DFT results

Compound	Space group	System	Method	Remark	Result
hexagonal GaN	-	N-site S adjacent to the N self-interstitial, charge 0, Cs symmetry, local vibrational mode: the 4th highest of 4, shared by the defect's N and S, in a phonon gap	r2SCAN	its lab check passed, but had no case like this	vibrational frequency in the harmonic approximation 398 cm⁻¹; harmonic frequency with ³⁴S substituted for the defect's ³²S 397 cm⁻¹; harmonic LVM frequency (defect nitrogen as ¹⁵N instead of ¹⁴N) 393 cm⁻¹
gas-phase reaction e + CF2Br2 → CF2Br + Br⁺ + 2e	-	-	PBE0-D3(BJ)//ωB97X-D3(BJ)	-	thermodynamic threshold (T = 0 K) 14.41 eV
HfZrO4	Pc	Ge on Hf's site, polar orthorhombic phase, Hf and Zr in alternate (001) planes, charge +1, spin 1/2, about C1 symmetry, nucleus: O with 1 Ge at 1.89 Å, 1 Zr at 2.39 Å and 1 Hf at 2.60 Å, with the most spin	PBEsol on HSE06 geometries	-	isotropic hyperfine parameter a for ¹⁷O -24.2 MHz; ¹⁷O axial hyperfine parameter b with A∥ = a + 2b -81.3 MHz; ¹⁷O quadrupolar coupling constant CQ -6.82 MHz; Voronoi atomic spin population ρ 0.533 electrons
gaseous TaF4(NH2)⁻	-	doublet, anion of: amidotetrafluorotantalum	ωB97X-D3(BJ)	-	maximum F-Ta-N angle 113 °
nitrogen-deficient layered hexagonal Al0.75Sc0.25N (no buckling allowed) with Ca at a cation fraction of 18.8% compensated by vacancies at 6.25% of the nitrogen positions	-	zero stress, one Al27Sc12Ca9N45 special quasirandom structure (SQS)	r2SCAN+rVV10	-	volume per cation 23.82 Å³; axial ratio c/a 1.233
amorphous In-Ga-Zn oxide (In:Ga:Zn = 5:1:3)	-	O atom (bonded to 4 In at 2.15 to 2.39 Å), defect-free, quenched sample 4	HSE06 on r2SCAN geometries	such values missed their lab check; a learned potential made the glass; the sign means little, as η is near 1	¹⁷O NMR quadrupolar coupling parameter C_Q -2.80 MHz
amorphous In-Ga-Zn-O (In:Ga:Zn = 1:3:6)	-	O atom (bonded to 4 Zn at 1.88 to 2.00 Å), undefected host, quenched structure no. 4	HSE06 on r2SCAN geometries	such values missed their lab check; a learned potential made the glass	¹⁷O NMR quadrupolar coupling parameter C_Q -2.34 MHz
cleavage of the Nb–O bond by aqueous HF2⁻ in the NbO(OH)2-ONbO(OH)2 cluster model of Nb2O5	-	with 3 extra explicit water molecules and 1 M etchant, route where the new group first attaches to the metal	PBE0-D3(BJ)/SMD//B3LYP-D4	this method missed its lab check; the change with temperature is unreliable; the metal has fewer neighbors than in many solids, so may react far more easily than its film; the metal may hold too few waters; ωB97M-V's barriers on metals are below measured ones; forms with a further bridge, which can be much lower, were left out	log10(k_Eyring/s⁻¹) per bond at 80 °C with 1 mol/L etchant 8.0
clean (110) surface of NiAl	-	N atom (bonded to O, and to 2 Ni and Al of the surface) of intact adsorbed NO, adsorption density 1.08 nm⁻²	RPBE ΔSCF on r2SCAN+rVV10 geometries	its lab check passed, but had no case like this	N 1s core-electron binding energy (CEBE) from EF on a scale anchored to one measured line 398.53 eV
gaseous GeFCl2	-	name: dichlorofluorogermyl radical	ωB97M-V//ωB97X-D3(BJ)	not checked against measurements	ionization energy without geometry relaxation 10.10 eV; ionization energy (adiabatic) 8.88 eV; vertical EA 2.91 eV; AEA 3.87 eV; negative-ion vertical detachment energy 4.49 eV
reaction Ru(dmpd)2(g) + 7 N2H4(g) → Ru(s) + 14 HCN(g) + 18 H2(g)	-	dmpd: 2,4-dimethylpentadienyl	ωB97M(2) with measured sublimation enthalpies	the same calculation in ωB97M-V missed its lab check	enthalpy of reaction at 298 K 11.72 eV
GaAs(110), with one OH on each top Ga and one H on each top As	-	etch step *Ga + *OH + HF(g) + H2O(g) → *Ga-F + H2O(g) + H2O(g) (HF turning OH into H2O, with H2O as the proton's relay), 1.35 nm^2 surface supercell	transition-state theory on rev-vdW-DF2//r2SCAN+rVV10	not checked against measurements; the products lie above the transition state; the surface is metastable, as it has a lower form	log10 of the rate constant (s⁻¹) from the adsorbed state at 25 °C 9.2; log10 of the rate constant (s⁻¹) from the adsorbed state at 250 °C 10.4; log10 of the rate constant (s⁻¹) from the adsorbed state at 600 °C 11.1
In–N bond oxidation in In(OH)2(H2O)-NH2 (InN cluster model) by aqueous Br2	-	explicit solvation by 3 extra waters, 1 molar etchant, oxidation in more than one elementary step	ωB97M-V/C-PCM//B3LYP-D4	this method missed its lab check; no saddle was found, so a constrained structure stands in for it; includes the metal's uptake of water; the metal may hold too few waters	G_rel of the 1st TS (forming N–Br bond, 25 °C, zero at separated reactants) 51.5 kJ mol⁻¹
amorphous In-Ga-Zn-O (In:Ga:Zn = 4:1:1)	-	O atom (bonded to 2 In and 1 Ga at 1.80 to 2.14 Å), undefected host, quenched structure no. 4	r2SCAN with semicore states	such values missed their lab check; a learned potential made the glass	¹⁷O NMR quadrupolar coupling parameter C_Q 4.96 MHz
ZnTe	F-43m	slip by 1/2[1-10] on (111), in the shuffle set, under 3% compressive strain along the plane's normal, counting the work against that constant stress	HSE06 on r2SCAN geometries	not checked against measurements	unstable stacking energy, atoms relaxed laterally as well as along the fault normal 638 mJ/m²
gas-phase dissociative electron attachment e⁻ + ZrCpH2 → ZrH2⁻ + Cp	-	-	r2SCAN-D4//ωB97X-D3(BJ)	not checked against measurements	thermodynamic threshold (T = 0 K) 3.82 eV
N occupying the oxygen site in amorphous 2:1:2 In-Ga-Zn oxide	-	charge +1, as N bonded to an O, with O bonded to Zn at 1.93 Å, and N bonded to Zn at 2.03 Å, In at 2.14 Å, In at 2.23 Å	r2SCAN	a learned potential made the glass; in a larger cell the conduction band may take its electrons	O-N bond length 1.478 Å; highest local vibrational mode frequency of the defect (harmonic, frozen host) 798 cm⁻¹; Bader partial charge on that oxygen -0.82 e; Bader partial charge on that nitrogen -0.83 e
Cu(111) (clean surface)	-	reaction RuO4 → RuO3* + O* at a full inhibitor layer of methanesulfonic acid (bound by MeSO3H → CH3SO3* + ½ H2; 5.4 per nm²), less one molecule per cell,, simulation cell cross-section 1.48 nm²	r2SCAN+rVV10	not checked against measurements; the inhibitors move aside, over an unknown barrier; the reference layer relaxed to a lower form	transition-state energy referenced to the reactants at infinite separation -1.07 eV; activation barrier from the adsorbed state 0.96 eV; change in transition-state energy on inhibition, inhibited minus uninhibited, most favourable site on each surface 1.74 eV; reaction energy to the adsorbed products, relative to the separated reactants -1.43 eV
I4/mmm Pt2Si(112) with one adsorbed F atom per cell	-	A = 137 Å² per surface cell	r2SCAN	not checked against measurements	fraction of reflected electrons with conserved in-plane wavevector 0.92; fraction of electron reflection that is interband 0.31
freestanding (011)-oriented ZrO2 thin film 12 cation layers thick, cut from the ferroelectric orthorhombic Pca2_1 phase	-	polarization along c, 1 F⁻ adsorbed on the positive surface and 1 O replaced by F on the negative surface per 38 Å² cell	r2SCAN+rVV10	the same calculation in HSE06 missed its lab check; the k-mesh can miss a band edge	bulk-referenced ionization potential of the positively polarized surface 8.55 eV; bulk-referenced ionization potential of the negatively polarized surface 6.46 eV
zinc blende Ge0.5Si0.5	F-43m	Si-site Al, ordered structure, -1 charge state	r2SCAN	-	interatomic separation r(Al-Ge) for the 4 Ge atoms closest to Al 2.44 Å; spring constant along the Al–Ge axis for each of the 4 nearest Ge atoms 7.3 eV/Å²
CaTiO3 (perovskite, 8 f.u. cell, 5 Zr in place of Ti)	-	one special quasirandom structure, stress-free, space group P1	r2SCAN+rVV10	not checked against measurements	effective coordination number (ECN) of titanium 5.4; Δr_max(Ti) from the ideal site 0.15 Å; mean bond distance around Zr 2.086 Å; shortest bond distance involving zirconium 2.053 Å; effective coordination number (ECN) of zirconium 6; Δr_max(Zr) from the ideal site 0.02 Å
O_i defect in amorphous In-Ga-Zn oxide, cation ratio In:Ga:Zn = 2:3:1	-	mean value over the sites	HSE06 (relaxed in HSE06)	a learned potential made the glass; not checked against measurements, and a related check on crystals missed	effective correlation energy U -0.77 eV
the aqueous cleavage of the Si-O bond of Si(CH3)2(OH)-OSiH3 (a cluster model of a low-k organosilicate) by OH⁻	-	3 further explicit waters, etchant at 1 mol/L, associative path	B3LYP-D4/C-PCM	this method missed its lab check	ΔG at 25 °C from the lower to the upper of the two points defining the ωB97M-V barrier 75.9 kJ mol⁻¹
otherwise hydrogen-terminated Ge(001) 2x1 surface	-	reaction Cl* + H* → HCl(g) (recombinative desorption) at the two atoms of one dimer (Ge-Cl and Sn-H), periodic surface cell, 2.56 nm²	r2SCAN+rVV10	this method missed its lab check on barriers	forward activation energy 1.54 eV; Ea,rev (from adsorbed products) 0.11 eV; overall kinetic barrier for reaction and desorption (largest cumulative climb between any state and a later one) 1.73 eV
InGaZnO4 with an amorphous structure	-	Ga atom (bonded to 4 O; 3.73 Å from the defect) at an O vacancy holding two H (charge +2; as one H on metal and a hydroxyl; the missing O was bonded to 1 In and 2 Ga; nearest metals Ga at 1.9 Å, Ga at 2.1 Å, In at 2.3 Å, Zn at 2.9 Å and Zn at 3.1 Å)	LAK on r2SCAN geometries	such values missed their lab check; a learned potential made the glass; includes a lasting rearrangement of the glass; the sign means little, as η is near 1	C_Q (e²qQ/h) of ⁷¹Ga -6.7 MHz
gas-phase reaction YCp3(thf) → YCp3 + THF	-	thf: tetrahydrofuran	a collision-limit estimate on PBE0-D3(BJ)	not checked against measurements	upper-bound log10 k(p→∞) at 200 °C, with k in s⁻¹ 12.3
AlN	P63mc	S substituting for N at the I2 intrinsic stacking fault on (0001), q = +1	PBEsol on r2SCAN geometries	not checked against measurements	dopant segregation energy at the site closest to the fault plane, taken from the side of the polar fault with the lower dopant energy, negative values meaning segregation is favored 0.017 eV; minimum segregation energy over sites near the planar fault, for the side of the polar fault on which the defect has the lower energy, negative if bound to the fault -0.012 eV
zinc blende AlAs	F-43m	As-site F, Δμi = 0 for all elements, relative to the elemental phases	HSE06	not checked against measurements	defect formation energy with EF halfway between the VBM and CBM -0.93 eV; equilibrium charge state for a mid-gap Fermi level 0.00 e; defect formation energy ΔHD,q (q = +2, EF = EV) -2.66 eV; defect formation energy ΔHD,q (q = 0, EF = EV) -0.93 eV
Si-I	-	substitutional Mn, neutral charge state, spin moment 3 μB, defect density 1×10²⁰ cm⁻³	HSE06 (partly with r2SCAN force constants) + T-matrix and Boltzmann transport	the same calculation in r2SCAN missed its lab check; leaves out scattering by the defect's spin or reorientation; rough, as its electronic state depends on the k-points	relative reduction in κph (300 K) 74 %; Δ(1/κ) at 300 K 16 m K/kW
a-HfO2 (6.7 F/nm²)	-	band of the antisymmetric Hf-O stretch of O bonded to three Hf (mixed with the Hf-F stretch of F bonded to Hf; skeletal bend at Hf bonded to F and five O; one mode per cell), supercell cross-section 1.2 nm²	PBEsol	one small patch, and a learned potential made the glass	average length of the stretching bonds 1.964 Å
one Sr atom on suspended single-layer 1H-TaS2 containing one Ta vacancy	-	-	RPBE on rev-vdW-DF2 geometries	not checked against measurements; the highest hop lies on one face, not in the crossing	penetration barrier through the sheet from the most stable site 1.35 eV